Calculated properties

According to r2SCAN, orthorhombic ThCo<sub>2</sub>SiC (Cmcm) has a density of states at the Fermi level of 0.55 per eV per atom. At the r2SCAN level, tetragonal CuAu<sub>7</sub>Al<sub>2</sub> (I4/mmm) shows a density of states at the Fermi level of 0.31 per eV per atom. At the r2SCAN level, tetragonal Zr<sub>5</sub>Fe<sub>3</sub> (P4/mmm) shows a density of states at the Fermi level of 1.00 per eV per atom. At the r2SCAN level, tetragonal Y<sub>2</sub>Rh<sub>5</sub>Ga<sub>2</sub>Bi (P4/mbm) shows a density of states at the Fermi level of 0.24 per eV per atom.